Computed values

We ran G0W0@ωB97X-D3(BJ)//ωB97X-D3(BJ) on gaseous BMe (name: methylboron) (remark: not checked against measurements) and found that its binding energy of occupied level 4, counted from the highest, with levels of like energy grouped is 23.9 eV.